Computed values

[PBE] NaZnSn (P6_3/mmc): ρ = 4.940 g/cm3, average nearest-neighbour interatomic distance = 2.919 Å, unit-cell edge length a = 4.752 Å, lattice parameter c = 7.118 Å, mean distance between the zinc site and the 3 closest atoms = 2.744 Å
[PBE] Hf2ZrWC4 (C2/m): ρ = 11.77 g/cm3, average nearest-neighbour interatomic distance = 2.255 Å, unit-cell edge length a = 10.76 Å, cell length b = 3.236 Å, lattice parameter c = 5.602 Å, lattice parameter β (conventional cell) = 100.1 °
[PBE] Hf2Ni2GeSi3 (Pm): ρ = 8.485 g/cm3, average nearest-neighbour interatomic distance = 2.460 Å, unit-cell edge length a = 6.060 Å, cell length b = 3.028 Å, lattice parameter c = 6.733 Å, lattice parameter β (conventional cell) = 90.59 °
[PBE] Ni4SiGeO8 (F-43m), -4.5% biaxial strain in the (001) plane: ρ = 5.815 g/cm3, average nearest-neighbour interatomic distance = 1.796 Å, d_min(O–first shell) = 1.658 Å, longest O bond length in the first coordination shell = 1.783 Å, lattice strain Δd/d0 of the (001) planes = 4.393 %
[PBE] Ti2NbVS8 (Pmmm): ρ = 3.516 g/cm3, average nearest-neighbour interatomic distance = 2.371 Å, unit-cell edge length a = 3.350 Å, cell length b = 8.342 Å, lattice parameter c = 8.383 Å, mean distance between the sulfur site and the 3 closest atoms = 2.415 Å
[rev-vdW-DF2] ordered PbS0.5Se0.5 (P4mm): ρ = 7.794 g/cm3, average nearest-neighbour interatomic distance = 2.982 Å, unit-cell edge length a = 4.285 Å, lattice parameter c = 6.098 Å, mean distance between the lead site and the 3 closest atoms = 3.014 Å
[PBEsol] CaTiO3 (P4mm): ρ = 3.868 g/cm3, average nearest-neighbour interatomic distance = 1.976 Å, unit-cell edge length a = 3.817 Å, lattice parameter c = 4.006 Å, mean distance between the calcium site and the 12 closest atoms = 2.771 Å; vs lab value: CaTiO3 (orthorhombic, Pnma): density 4.1 g/cm³
[PBEsol] Ga2AlP3 (Cm): ρ = 3.549 g/cm3, average nearest-neighbour interatomic distance = 2.356 Å, unit-cell edge length a = 19.96 Å, cell length b = 3.843 Å, lattice parameter c = 6.328 Å, lattice parameter β (conventional cell) = 90.01 °
[PBE] AgZr2 (I4/mmm): ρ = 7.515 g/cm3, average nearest-neighbour interatomic distance = 3.037 Å, unit-cell edge length a = 3.250 Å, lattice parameter c = 12.15 Å, mean distance between the silver site and the 12 closest atoms = 3.108 Å; vs lab value: a = 3.253 Å (C11b)
[r2SCAN] Sr2HfPbO6 (Pmm2): ρ = 7.512 g/cm3, average nearest-neighbour interatomic distance = 2.188 Å, unit-cell edge length a = 4.159 Å, cell length b = 8.324 Å, lattice parameter c = 4.194 Å, mean distance between the lead site and the 6 closest atoms = 2.109 Å
[PBE+D3(BJ)] AuO2 (Fm-3m): ρ = 11.04 g/cm3, average nearest-neighbour interatomic distance = 2.236 Å, unit-cell edge length a = 5.164 Å, minimum nearest-neighbour distance for Au = 2.236 Å
[PBEsol] ordered AlP0.4As0.6 (R3m): ρ = 3.200 g/cm3, average nearest-neighbour interatomic distance = 2.403 Å, unit-cell edge length a = 3.955 Å, lattice parameter c = 48.45 Å, mean distance between the aluminum site and the 4 closest atoms = 2.423 Å
[PBE] cubic NaNbO3: ρ = 4.324 g/cm3, average nearest-neighbour interatomic distance = 2.154 Å, unit-cell edge length a = 3.978 Å, minimum nearest-neighbour distance for Nb = 1.989 Å; vs lab value: a = 3.9 Å (perovskite (E2_1), indexed as cubic perovskite type); NaNbO3 (lueshite, Pbcm): density 4.575 g/cm³ (X-ray density)
[r²SCAN+D3(BJ)] ordered WS1.5Se0.5 (P-3m1): ρ = 8.088 g/cm3, average nearest-neighbour interatomic distance = 2.427 Å, unit-cell edge length a = 3.200 Å, lattice parameter c = 25.14 Å, mean distance between the tungsten site and the 6 closest atoms = 2.437 Å
[r2SCAN] Ge2Sb2Se5 (Cm): ρ = 5.417 g/cm3, average nearest-neighbour interatomic distance = 2.621 Å, unit-cell edge length a = 12.74 Å, cell length b = 5.706 Å, lattice parameter c = 8.974 Å, lattice parameter β (conventional cell) = 132.6 °
[rev-vdW-DF2] ordered In0.5Ga0.5As0.75Sb0.25 (P3m1): ρ = 5.345 g/cm3, average nearest-neighbour interatomic distance = 2.593 Å, unit-cell edge length a = 4.257 Å, lattice parameter c = 14.16 Å, mean distance between the arsenic site and the 4 closest atoms = 2.594 Å
[PBEsol] PrLuAgZn (P4mm): ρ = 9.155 g/cm3, average nearest-neighbour interatomic distance = 3.000 Å, unit-cell edge length a = 3.470 Å, lattice parameter c = 7.369 Å, mean distance between the lutetium site and the 8 closest atoms = 2.955 Å
[PBE] CoIr3Si4 (Pm): ρ = 11.31 g/cm3, average nearest-neighbour interatomic distance = 2.372 Å, unit-cell edge length a = 5.521 Å, cell length b = 3.157 Å, lattice parameter c = 6.302 Å, lattice parameter β (conventional cell) = 90.42 °
[PBE+D3(BJ)] TaTiSe4 (P-3m1): ρ = 7.111 g/cm3, average nearest-neighbour interatomic distance = 2.577 Å, unit-cell edge length a = 3.437 Å, lattice parameter c = 24.86 Å, mean distance between the titanium site and the 6 closest atoms = 2.557 Å
[PBEsol] Cd2PF (R-3m), under 10 GPa: ρ = 7.730 g/cm3, average nearest-neighbour interatomic distance = 2.675 Å, d_min(F–first shell) = 2.675 Å, longest F bond length in the first coordination shell = 2.677 Å, change in cell volume = -16.20 %
[PBEsol] AlZn (P-6m2): ρ = 4.962 g/cm3, average nearest-neighbour interatomic distance = 2.780 Å, unit-cell edge length a = 2.780 Å, lattice parameter c = 4.618 Å, mean distance between the aluminum site and the 12 closest atoms = 2.796 Å
[PBE] AlTaO4 (Cmc2_1): ρ = 6.146 g/cm3, average nearest-neighbour interatomic distance = 1.849 Å, unit-cell edge length a = 3.629 Å, cell length b = 16.12 Å, lattice parameter c = 5.025 Å; vs lab value: AlTaO4 (alumotantite, Pbcn): density 7.47 g/cm³
[r2SCAN] MgCu3O4 (P3m1): ρ = 5.089 g/cm3, average nearest-neighbour interatomic distance = 1.936 Å, unit-cell edge length a = 3.181 Å, lattice parameter c = 10.38 Å, mean distance between the copper site and the 4 closest atoms = 1.950 Å
[r2SCAN] Sr2InPO6 (P4/mmm): ρ = 5.642 g/cm3, average nearest-neighbour interatomic distance = 2.014 Å, unit-cell edge length a = 4.009 Å, lattice parameter c = 7.636 Å, mean distance between the phosphorus site and the 6 closest atoms = 1.851 Å